Computed values

Crystal & Case & Method & Remark & Log10 of the rate constant of molecular desorption in s⁻¹ (150 °C) \\
\hline
amorphous HfO₂ with 6.7 OH/nm² & trimethylgallium adsorbed on a full inhibitor layer of (dimethylamino)trimethylsilane (bound by SiMe3(NMe2) + H* → SiC3H9* + C2H7N; 2.5 per nm²), surface cell area 1.19 nm² & transition-state theory on optB88-vdW//r²SCAN+rVV10 & not checked against measurements; one patch of a glass that a learned potential made; with estimated vibrations & 12.5 \\
bare (100) face of TiN & hydridodimethylaluminium adsorbed on a full inhibitor layer of aniline (bound by aniline → C6H6N* + ½ H2; 4.5 per nm²), surface cell area 1.78 nm² & transition-state theory on optB88-vdW//r²SCAN+rVV10 & not checked against measurements; with estimated vibrations & 12.5 \\